Calculated properties

PBEsol gives ZnGeAsP in #24 (temperature: 300) a phonon contribution to the thermal conductivity along c at 300 K (Peierls–Boltzmann equation, GGA-PBEsol) of 19.43 W/m·K.
PBEsol predicts that hexagonal GaInO3 in #194 (temperature: 300, grain: 20) has a phonon contribution to the thermal conductivity along c at 300 K (Peierls–Boltzmann equation, GGA-PBEsol) of 20.36 W/m·K.
PBEsol predicts that AlHgSbTe in #160 (temperature: 300) has a phonon contribution to the thermal conductivity along c at 300 K (Peierls–Boltzmann equation, GGA-PBEsol) of 1.63 W/m·K.
PBEsol predicts that InCdPS in #160 (temperature: 300) has a phonon contribution to the thermal conductivity along c at 300 K (Peierls–Boltzmann equation, GGA-PBEsol) of 17.32 W/m·K.
As measured, VLuO4 (I41/amd) has a thermal conductivity of 8 W/(m K) (single crystal, along c, undoped, approximate literature average). PBEsol predicts that zircon-type VLuO4 (temperature: 300) has a phonon contribution to the thermal conductivity along c at 300 K (Peierls–Boltzmann equation, GGA-PBEsol) of 7.06 W/m·K.
PBEsol gives TaSr3As3O in #62 (temperature: 300) a phonon contribution to the thermal conductivity along c at 300 K (Peierls–Boltzmann equation, GGA-PBEsol) of 1.70 W/m·K.
PBEsol predicts that GaInAg2Te4 in #82 (temperature: 300) has a phonon contribution to the thermal conductivity along c at 300 K (Peierls–Boltzmann equation, GGA-PBEsol) of 2.22 W/m·K.
PBEsol gives CuIn5Se4S4 in P-42m (temperature: 300) a phonon contribution to the thermal conductivity along c at 300 K (Peierls–Boltzmann equation, GGA-PBEsol) of 2.88 W/m·K.